{"compound": "rupture of the Si–N linkage upon H₂F₃⁻ attack on Si(NH₂)(OH)₂–NH₂ (a molecular model of silicon nitride) in aqueous media", "system": "microsolvated by 3 extra waters, 1 mol/L etchant, associative route", "method": "ωB97M-V/SMD//B3LYP-D4", "remark": "this method missed its lab check", "electronic energy of the reactant complex relative to the isolated reactants [kJ/mol]": -79.3, "ΔEel(separated reactants → TS1, Si–F formation + H transfer) [kJ/mol]": -54.1, "electronic energy of formation of the first intermediate (adduct) from the isolated reactants [kJ/mol]": -122.2, "electronic energy ΔE of intermediate 2 (adduct) referenced to the free reactants [kJ/mol]": -129.2, "E_elec(TS2, Si–N breaking and H transfer) − E_elec(separated reactants) [kJ/mol]": -94.5, "ΔE_elec of the product complex vs. separated reactants [kJ/mol]": -147.1}